Task: estimate the HSE result for Al3 B1 N4 (Cm, No. 8).
Answer: calculated band gap 5.29 eV

Q: What does r²SCAN give for Ga3Cm(BO3)4 (R32, No. 155)?
A: The calculated band gap is 4.38 eV.

Q: What does HSE give for CdSiN2 (Pna21)?
A: The calculated band gap is 2.81 eV.

Task: estimate the HSE result for H2 Li2 N2 Zn1 (Pbcn, No. 60).
Answer: calculated band gap 3.18 eV